Calculated properties

We ran HSE06 on r2SCAN geometries on a Zn atom (bonded to 4 O; 3.09 Å from the defect) at an O vacancy with one H 2.4 Å away (charge -1; as H on metal; the missing O was bonded to 1 Ga and 2 Zn; the metals nearest to the vacant site are Zn at 1.5 Å, Ga at 1.6 Å, Zn at 1.6 Å, Zn at 3.5 Å and Ga at 3.6 Å) in amorphous InGaZnO4 of low density (5.24 g/cm³) (remark: such values missed their lab check; a learned potential made the glass; metals trap two of the electrons, and in HSE06 such forms are almost never as stable as charge +1) and found that its quadrupole coupling C_Q of ⁶⁷Zn is -18.2 MHz.

We ran DFT-r2SCAN on a Zn atom (bonded to 4 O at 1.91 to 2.04 Å) in indium zinc oxide (amorphous, 1 In per 2 Zn) (pristine, quenched model 7) (remark: such values missed their lab check; a learned potential made the glass) and found that its quadrupole coupling C_Q of ⁶⁷Zn is -21.3 MHz and its field-gradient asymmetry η is 0.32.

When a Zn atom (bonded to 4 O; 3.36 Å from the defect) at an O vacancy holding one H (charge -1; as H on metal; the missing O was bonded to 4 Zn; nearest metals Zn at 1.6 Å, Zn at 1.7 Å, Zn at 1.7 Å, Zn at 2.2 Å and Zn at 3.5 Å) in gallium zinc oxide (amorphous, 1 Ga per 5 Zn) is calculated with LAK on r2SCAN geometries (remark: such values missed their lab check; a learned potential made the glass; metals trap two of the electrons, and in HSE06 such forms are almost never as stable as charge +1), the quadrupole coupling C_Q of ⁶⁷Zn is -14.6 MHz.

We ran LAK on r2SCAN geometries on a Zn atom (bonded to 4 O; 3.45 Å from the defect) at interstitial H (charge +1; as a hydroxyl; nearest metals Zn at 2.4 Å, In at 2.5 Å, Zn at 2.6 Å, Ga at 2.8 Å and Zn at 3.5 Å) in non-crystalline In–Ga–Zn oxide with [In]:[Ga]:[Zn] = 1:3:2 (remark: such values missed their lab check; a learned potential made the glass) and found that its quadrupole coupling C_Q of ⁶⁷Zn is 13.1 MHz.

We ran DFT-r2SCAN on a Zn atom (bonded to 4 O; to 3 O without the defect; 2.40 Å from the defect) at interstitial H (charge -1; as a hydroxyl; nearest metals Zn at 2.3 Å, Zn at 2.4 Å, Zn at 2.4 Å, In at 2.7 Å and Zn at 2.8 Å) in indium zinc oxide (amorphous, 1 In per 3 Zn) (remark: such values missed their lab check; a learned potential made the glass; it may ionize in a larger cell; metals trap two of the electrons, and in HSE06 such forms are almost never as stable as charge +1; includes a lasting rearrangement of the glass) and found that its quadrupole coupling C_Q of ⁶⁷Zn is 29.9 MHz and its field-gradient asymmetry η is 0.56.

We ran LAK on r2SCAN geometries on a Zn atom (bonded to 4 O; to 5 O without the defect; 2.56 Å from the defect) at an O vacancy (charge 0; the missing O was bonded to 1 In, 1 Ga and 2 Zn; nearest metals Ga at 1.6 Å, Zn at 1.7 Å, In at 2.1 Å, Zn at 2.6 Å and Ga at 3.3 Å) in non-crystalline In–Ga–Zn oxide with [In]:[Ga]:[Zn] = 1:1:4 (remark: such values missed their lab check; a learned potential made the glass) and found that its quadrupole coupling C_Q of ⁶⁷Zn is 27.7 MHz.

When a Zn atom (bonded to 3 O and 1 H; to 4 O without the defect; 1.69 Å from the defect) at interstitial H (charge -1; as H on metal; nearest metals Ga at 1.7 Å, Zn at 1.7 Å, Ga at 2.4 Å, In at 2.9 Å and In at 2.9 Å) in amorphous In-Ga-Zn oxide (In:Ga:Zn = 3:2:1) is calculated with HSE06 on r2SCAN geometries (remark: such values missed their lab check; a learned potential made the glass; usually not the lowest form at this charge; the sign means little, as η is near 1), the quadrupole coupling C_Q of ⁶⁷Zn is 32.7 MHz.

We ran DFT-r2SCAN on a Zn atom (bonded to 4 O; 3.47 Å from the defect) at an O vacancy (charge 0; the missing O was bonded to 2 Ga and 1 Zn; nearest metals Zn at 1.5 Å, Ga at 1.6 Å, Ga at 2.5 Å, Zn at 3.0 Å and Ga at 3.3 Å) in gallium zinc oxide (amorphous, 1 Ga per 1 Zn) (remark: such values missed their lab check; a learned potential made the glass) and found that its quadrupole coupling C_Q of ⁶⁷Zn is 10.4 MHz and its field-gradient asymmetry η is 0.86.

We ran LAK on r2SCAN geometries on a Zn atom (bonded to 4 O; 3.67 Å from the defect) (the lower in coupling of 2 such) at interstitial H (charge -1; as H on metal; nearest metals Zn at 1.7 Å, Zn at 1.9 Å, Zn at 2.0 Å, Zn at 3.1 Å and Zn at 3.4 Å) in non-crystalline In–Ga–Zn oxide with [In]:[Ga]:[Zn] = 1:3:6 (remark: such values missed their lab check; a learned potential made the glass; usually not the lowest form at this charge; includes a lasting rearrangement of the glass) and found that its quadrupole coupling C_Q of ⁶⁷Zn is 13.9 MHz.

We ran DFT-r2SCAN on a Zn atom (bonded to 4 O at 1.93 to 2.07 Å) in indium zinc oxide (amorphous, 1 In per 5 Zn) (pristine, quenched model 5) (remark: such values missed their lab check; a learned potential made the glass) and found that its quadrupole coupling C_Q of ⁶⁷Zn is -19.5 MHz and its field-gradient asymmetry η is 0.41.

When a Zn atom (neighbours O at 1.94, 2.01 and 2.03 Å; H at 1.62 Å; nearest metal Ga at 2.92 Å; 1.57 Å from the defect) at an O vacancy holding one H (charge +1; as H on metal; the missing O was bonded to 2 Ga and 1 Zn; nearest metals Zn at 1.6 Å, Ga at 1.7 Å, Ga at 3.1 Å, Ga at 3.1 Å and Ga at 3.3 Å) in non-crystalline In–Ga–Zn oxide with [In]:[Ga]:[Zn] = 1:4:1 is calculated with DFT-r2SCAN (remark: such values missed their lab check; a learned potential made the glass), the quadrupole coupling C_Q of ⁶⁷Zn is 19.5 MHz and the field-gradient asymmetry η is 0.41.

When a Zn atom (bonded to 4 O; 2.25 Å from the defect) at an O vacancy (charge +2; the missing O was bonded to 2 In and 2 Zn; nearest metals Zn at 2.0 Å, In at 2.2 Å, Zn at 2.3 Å, In at 2.4 Å and In at 3.6 Å) in indium zinc oxide (amorphous, 2 In per 1 Zn) is calculated with DFT-r2SCAN (remark: such values missed their lab check; a learned potential made the glass; includes a lasting rearrangement of the glass), the quadrupole coupling C_Q of ⁶⁷Zn is -19.3 MHz and the field-gradient asymmetry η is 0.88.